Computed values

[r2SCAN meta-GGA] forsterite (dimagnesium silicate), (100) slab: specific surface energy = 1.20 J m-2